* In2Au4MgBa [R-3m]: DFT (r2SCAN) N(E_F) including spin-orbit coupling 0.45 per eV per atom
* Zn3CuHf4 [P4/mmm]: DFT (r2SCAN) N(E_F) including spin-orbit coupling 0.63 per eV per atom, cohesive energy with SOC 4.24 eV per atom
* GaPtRhBa2 [P4/nmm]: DFT (r2SCAN) N(E_F) including spin-orbit coupling 0.49 per eV per atom
* CsPt2B2 [C2/m]: DFT (r2SCAN) N(E_F) including spin-orbit coupling 0.19 per eV per atom
* Zn3Au9Y [C2/m]: DFT (r2SCAN) N(E_F) including spin-orbit coupling 0.33 per eV per atom
* PbSc3C [Pm-3m]: DFT (r2SCAN) N(E_F) including spin-orbit coupling 0.51 per eV per atom
* Pt2LaCa3 [Pmc21]: DFT (r2SCAN) N(E_F) including spin-orbit coupling 0.68 per eV per atom, cohesive energy with SOC 4.20 eV per atom
* Ba5Sr5Bi6 [Amm2]: r²SCAN+rVV10 N(E_F) including spin-orbit coupling 0.003 per eV per atom
* GaZn3Pt4Y2 [P-4m2]: DFT (r2SCAN) N(E_F) including spin-orbit coupling 0.47 per eV per atom
* InBi2SrO6 [R3]: DFT (r2SCAN) N(E_F) including spin-orbit coupling 0.16 per eV per atom
* BiMgRh2O6 [R3]: DFT (r2SCAN) N(E_F) including spin-orbit coupling 0.43 per eV per atom
* Pt12RhMn3 [P4/mmm]: DFT (r2SCAN) N(E_F) including spin-orbit coupling 0.88 per eV per atom, cohesive energy with SOC 5.16 eV per atom
* In3IrMg3Ge2 [P-62m]: DFT (r2SCAN) N(E_F) including spin-orbit coupling 0.35 per eV per atom
* BaPt2P2 [I4/mmm]: DFT (r2SCAN) N(E_F) including spin-orbit coupling 0.46 per eV per atom
* GaAu4Ag3 [Immm]: DFT (r2SCAN) N(E_F) including spin-orbit coupling 0.28 per eV per atom
* PtNb2S6 [C2/m]: r²SCAN+rVV10 N(E_F) including spin-orbit coupling 0.13 per eV per atom, cohesive energy with SOC 5.12 eV per atom
* TaTi7N8 [Fm-3m]: DFT (r2SCAN) N(E_F) including spin-orbit coupling 0.39 per eV per atom, cohesive energy with SOC 6.74 eV per atom
* Sn3Ir2NiSc2La [Amm2]: DFT (r2SCAN) N(E_F) including spin-orbit coupling 0.41 per eV per atom
* GaPt2Pd4 [P1]: DFT (r2SCAN) N(E_F) including spin-orbit coupling 0.91 per eV per atom
* RhTaTi [Cmcm]: DFT (r2SCAN) N(E_F) including spin-orbit coupling 0.84 per eV per atom, cohesive energy with SOC 6.32 eV per atom
* SnInSe [I4/mmm]: r²SCAN+rVV10 N(E_F) including spin-orbit coupling 0.30 per eV per atom
* Ca2Cu4Sn3Ge [P-4m2]: DFT (r2SCAN) N(E_F) including spin-orbit coupling 0.36 per eV per atom
* CaMgPd4Sn2 [R-3m]: DFT (r2SCAN) N(E_F) including spin-orbit coupling 0.36 per eV per atom
* Bi4Au2Pd9 [P-3m1]: DFT (r2SCAN) N(E_F) including spin-orbit coupling 0.32 per eV per atom
* Pt5Ni4 [P1]: DFT (r2SCAN) N(E_F) including spin-orbit coupling 0.83 per eV per atom, cohesive energy with SOC 4.95 eV per atom
* ZrHfN2 [P4/mmm]: DFT (r2SCAN) N(E_F) including spin-orbit coupling 0.31 per eV per atom, cohesive energy with SOC 7.20 eV per atom
* AmHgCsSe3 [Cmcm]: r²SCAN+rVV10 N(E_F) including spin-orbit coupling 0.48 per eV per atom
* PdThPH [P-6m2]: DFT (r2SCAN) N(E_F) including spin-orbit coupling 0.14 per eV per atom
* Al3Au5 [Cm]: DFT (r2SCAN) N(E_F) including spin-orbit coupling 0.22 per eV per atom
* In2Pt3Mg2 [R-3m]: DFT (r2SCAN) N(E_F) including spin-orbit coupling 0.24 per eV per atom
* MgHf5Pd6 [Immm]: DFT (r2SCAN) N(E_F) including spin-orbit coupling 0.66 per eV per atom
* Mn2NiTe4 [C2/m]: DFT (r2SCAN) N(E_F) including spin-orbit coupling 0.36 per eV per atom